Compound	Space group	Case	Method	Wave-like tunneling fraction of the lattice thermal conductivity at 300 K from the Boltzmann transport equation in r2SCAN with the mass of one element altered [%]	Four-phonon scattering fraction for heat-carrying modes at 300 K from the Boltzmann transport equation with r2SCAN and an altered atomic mass for one element [%]	Phonon mean free path at 50% cumulative lattice thermal conductivity at 300 K (BTE, r2SCAN, one element's mass changed) [nm]	Lattice thermal conductivity along the a axis at 300 K from the Boltzmann transport equation in r2SCAN with the atomic mass of one element changed [W m⁻¹ K⁻¹]	Phonon thermal conductivity along the b axis at T = 300 K from r²SCAN Boltzmann transport calculations with the mass of one atomic species modified [W m⁻¹ K⁻¹]	κL along c at 300 K (r2SCAN BTE, mass of one atomic species changed) [W m⁻¹ K⁻¹]
PtSn2O6	P42/mnm	temperature: 300, mass of: Pt, mass: 72.6	Boltzmann equation in r2SCAN, with Pt's mass set to 72.6	0.99	5.6	104.7	28.36	28.36	35.95
Ca2PrAs2Br	P-3m1	temperature: 300, mass of: Br, mass: 20.0	Boltzmann equation in r2SCAN+rVV10, with Br's mass set to 20	3.18	12.1	14.4	4.02	4.02	1.70
ZnBeTe2	P-4m2	temperature: 300, mass of: Zn, mass: 9.0	Boltzmann equation in r2SCAN+rVV10, with Zn's mass set to 9	0.15	10.8	122.7	38.30	38.30	34.02
chalcopyrite ZnGeN2	-	temperature: 300, mass of: Zn, mass: 40.0	Boltzmann equation in r2SCAN, with Zn's mass set to 40	0.57	3.5	350.5	73.76	73.76	89.48
half-Heusler YNiBi	F-43m	temperature: 300, mass of: Bi, mass: 121.8	Boltzmann equation in r2SCAN, with Bi's mass set to 121.8	1.05	12.3	26.5	10.35	10.35	10.35
Hg2CdZnSe4	P-42m	temperature: 300, mass of: Se, mass: 32.1	Boltzmann equation in r2SCAN+rVV10, with Se's mass set to 32.1	14.34	41.2	5.8	0.93	0.93	0.57
Zr2PdPtSn2	P-4m2	temperature: 300, mass of: Pd, mass: 195.1	Boltzmann equation in r2SCAN, with Pd's mass set to 195.1	0.58	5.0	61.3	14.37	14.37	14.26
chalcopyrite BeSiN2	-	temperature: 300, mass of: Si, mass: 9.0	Boltzmann equation in r2SCAN, with Si's mass set to 9	0.38	5.5	158.0	307.63	307.63	329.81
CaTa2O4	Pbcm	temperature: 300, mass of: Ca, mass: 24.3	Boltzmann equation in r2SCAN, with Ca's mass set to 24.3	0.65	2.4	98.8	52.87	12.12	55.30
HgCdSe2	P-4m2	temperature: 300, mass of: Se, mass: 32.1	Boltzmann equation in r2SCAN+rVV10, with Se's mass set to 32.1	13.17	47.8	5.0	0.87	0.87	0.54
MgZn2O3	Cmc21	temperature: 300, mass of: Mg, mass: 65.4	Boltzmann equation in r2SCAN, with Mg's mass set to 65.4	0.85	9.6	125.1	40.87	40.25	49.62
sulvanite-type Cu3VTe4	-	temperature: 300, mass of: V, mass: 181.0	Boltzmann equation in r2SCAN, with V's mass set to 181	0.82	9.0	108.7	5.81	5.81	5.81
Mg2SeS	R-3m	temperature: 300, mass of: S, mass: 79.0	Boltzmann equation in r2SCAN+rVV10, with S's mass set to 79	2.85	11.2	19.4	6.84	6.84	8.39
wurtzite-derived Zn2PN3	-	temperature: 300, mass of: P, mass: 65.4	Boltzmann equation in r2SCAN, with P's mass set to 65.4	0.67	4.3	279.5	28.48	28.58	33.54
Li2WN2	P63/mmc	temperature: 300, mass of: Li, mass: 23.0	Boltzmann equation in r2SCAN, with Li's mass set to 23	0.25	6.7	89.2	71.79	71.79	14.27
GaAlF6	R-3	temperature: 300, mass of: Ga, mass: 27.0	Boltzmann equation in r2SCAN, with Ga's mass set to 27	2.92	7.4	16.9	12.96	12.96	18.90
TiPdPb	F-43m	temperature: 300, mass of: Pb, mass: 118.7	Boltzmann equation in r2SCAN, with Pb's mass set to 118.7	1.00	9.0	71.1	9.99	9.99	9.99
Pt3IrS8	P2/m	temperature: 300, mass of: S, mass: 79.0	Boltzmann equation in r2SCAN, with S's mass set to 79	0.73	4.9	107.7	17.29	49.08	4.68
MgPo	F-43m	temperature: 300, mass of: Mg, mass: 209.0	Boltzmann equation in r2SCAN+rVV10, with Mg's mass set to 209	1.45	26.1	143.4	4.54	4.54	4.54
MgIn2P4	I-42d	temperature: 300, grain: 20, mass of: In, mass: 31.0	Boltzmann equation in r2SCAN+rVV10, with In's mass set to 31	2.89	9.9	151.4	7.90	7.90	10.31
PbYBi3Si3O13	P63	temperature: 300, mass of: Y, mass: 175.0	Boltzmann equation in r2SCAN, with Y's mass set to 175	55.29	17.2	15.8	0.99	0.99	1.02
SnGeSeS	Pmc21	temperature: 300, mass of: Sn, mass: 72.6	Boltzmann equation in r2SCAN+rVV10, with Sn's mass set to 72.6	2.94	11.6	13.1	4.53	1.76	1.27
GaAl(BO3)2	R-3	temperature: 300, mass of: Ga, mass: 27.0	Boltzmann equation in r2SCAN, with Ga's mass set to 27	1.32	3.5	32.3	34.65	34.65	32.08